DFT results

At the GAM level, ordered Sc<sub>0.25</sub>Ga<sub>0.25</sub>In<sub>0.25</sub>Al<sub>0.25</sub>N (Pm, monoclinic) (m/n superlattice, m = 1, n = 1) (remark: doubtful: the cells may differ in a second way, such as a distortion that only some of them made, so their differences needn't come from the stated change) shows a calculated band gap of 1.73 eV. According to DD-PBE0, NaAgCu<sub>2</sub>Zr<sub>2</sub>S<sub>6</sub> (Amm2, orthorhombic) (m/n superlattice, m = 1, n = 1) has a calculated band gap of 1.10 eV. According to DFT (r2SCAN), Ta<sub>3</sub>W<sub>3</sub>Au<sub>2</sub> (R32, rhombohedral) (m/n superlattice, m = 1, n = 1) has a calculated band gap of 0.00 eV. Experimentally, NaTaO3 (orthorhombic perovskite, Pnma) has a band gap of 4.0 eV. According to hybrid DFT (HSE06), NaTaO3 (R3c) has a calculated band gap of 4.34 eV. According to r2SCAN+D3(BJ), a two-dimensional crystal of Ni<sub>2</sub>SnTe<sub>2</sub> (bilayer, one layer rotated by 180°, Te directly above Te) has a calculated band gap of 0.00 eV. At the DFT (r2SCAN) level, Pt<sub>2</sub>Cu<sub>3</sub>Ag<sub>3</sub> (R-3m, rhombohedral) (m/n superlattice, m = 1, n = 1) shows a calculated band gap of 0.00 eV. At the vdW-DF-cx level, BaPdAgBiSb (Pma2, orthorhombic) (m/n superlattice, m = 2, n = 2) shows a calculated band gap of 0.00 eV. According to hybrid DFT (HSE06), In<sub>3</sub>AsSb<sub>2</sub> (F222, orthorhombic) has a calculated band gap of 0.00 eV. According to HISS, ZrNb<sub>2</sub>Cd (P4<sub>2</sub>/mmc, tetragonal) has a calculated band gap of 0.00 eV. According to hybrid DFT (HSE06), BaRh<sub>3</sub>Pb<sub>2</sub> (P6/mmm, hexagonal) has a calculated band gap of 0.00 eV. According to DFT (r2SCAN), ordered RuPSe<sub>0.5</sub>S<sub>0.5</sub> (Pc, monoclinic) (m/n superlattice, m = 2, n = 2) has a calculated band gap of 0.51 eV. At the DFT (LDA) level, HfNbCS (P-6m2, hexagonal) shows a calculated band gap of 0.00 eV. At the DFT-PBEsol level, CaCo<sub>2</sub>Ga<sub>2</sub> (Fddd, orthorhombic) shows a calculated band gap of 0.00 eV. According to hybrid DFT (HSE06), Cu2GeSSe2 (Cmc21) has a calculated band gap of 1.01 eV. According to DFT (LDA), TaMoRu2Si2 (Pmm2) (1 + 1 superlattice) has a calculated band gap of 0.00 eV. According to HSEsol, MnFeNi<sub>4</sub>GaSi (P4/mmm, tetragonal) (m/n superlattice, m = 3, n = 3) has a calculated band gap of 0.00 eV. According to hybrid DFT (HSE06), ZrSnO<sub>4</sub> (Pmmn, orthorhombic) (m/n superlattice, m = 2, n = 2) has a calculated band gap of 3.61 eV. At the revTPSS level, ordered Sr<sub>0.5</sub>Ca<sub>0.5</sub>TiO<sub>3</sub> (P4/mmm, tetragonal) (m/n superlattice, m = 1, n = 1) shows a calculated band gap of 1.98 eV. According to DFT (r2SCAN), CdAlPd<sub>2</sub> (Fm-3m, cubic) has a calculated band gap of 0.00 eV. At the hybrid DFT (HSE06) level, Zn4S2SeTe (P-4m2) shows a calculated band gap of 2.00 eV. At the rev-vdW-DF2 level, ordered Si<sub>0.5</sub>Ge<sub>0.5</sub>SSe (C2/m, monoclinic) (m/n superlattice, m = 2, n = 2) shows a calculated band gap of 1.11 eV. At the HISS level, ordered Mo<sub>0.5</sub>W<sub>0.5</sub>FePt<sub>2</sub> (P4/mmm, tetragonal) (m/n superlattice, m = 2, n = 2) shows a calculated band gap of 0.00 eV. According to DFT (r2SCAN), SrPtSi<sub>2</sub>Ge (I4mm, tetragonal) has a calculated band gap of 0.00 eV. According to HSE06+D3(BJ), PdTeSe (P3m1, trigonal) (m/n superlattice, m = 1, n = 1) has a calculated band gap of 0.00 eV.